formula, symmetry, method, result
Mg5NiAg4, "P4/mmm, No. 123", DFT-r2SCAN, volume 17.2 Å³ per atom
LaAlGe, "P63/mmc, No. 194", DFT-r2SCAN, mean Bader basin volume (La) 24.4 Å³; mean Bader basin volume (Al) 14.3 Å³; mean Bader basin volume (Ge) 32.3 Å³